First-principles data

Formula, Symmetry, System, Functional, Remark, Formation enthalpy [eV]
Nb4B2SnS, P-6m2, "neutral S vacancy, 32-atom cell, from the pure elements", PET-OMAD-S (machine-learned potential), -, 3.31
PdO₂F₂, #2, "point defect V_O× (site 1 of 2), 30-atom cell, from the pure elements", DFT-LDA, doubtful: it includes the strain energy of another functional's geometry, 1.71
Mg2In9Ga, P4/mmm, "neutral In interstitial, 24-atom cell, from the pure elements", mBEEF, doubtful: it includes the strain energy of another functional's geometry, 0.03
Ge₃SSeTe, #1, "point defect Liᵢ×, 36-atom cell, from the pure elements", DFT (PBEsol), -, -0.37
AlFeBi₂O₆, #148, "point defect Fe_Bi×, 40-atom cell, from the pure elements", hybrid DFT (HSE06), not the ground state; doubtful: it includes the strain energy of another functional's geometry, -0.28
TiHf₃S₂Se₆, #156, "point defect Sᵢ×, 48-atom cell, from the pure elements", rVV10, -, 2.30
ZnIr₄Ca₂P₃, #115, "point defect V_Ir× (site 2 of 3), 30-atom cell, from the pure elements", PET-OMat-S (machine-learned potential), -, 1.29
TaMo₂TiSi₄, #25, "point defect V_Si× (next to 2 Mo, 6 Si, 2 Ta and 2 Ti), 32-atom cell, from the pure elements", BLYP, doubtful: it includes the strain energy of another functional's geometry, 0.65
Mg2La3Pt2AuIn, Amm2, "neutral La interstitial, 36-atom cell, from the pure elements", DFT (PBEsol), -, 3.15
ZnCaSbH, #156, "point defect Zn_Ca×, 36-atom cell, from the pure elements", DFT-LDA, -, 3.85
In₅N₃P₂, #160, "point defect V_P× (site 1 of 2), 30-atom cell, from the pure elements", PET-OMAD-S (machine-learned potential), -, 0.20
Al₃B₅N₅P₃, #8, "point defect V_Al× (site 3 of 3), 32-atom cell, from the pure elements", r2SCAN-L, doubtful: it includes the strain energy of another functional's geometry, 5.21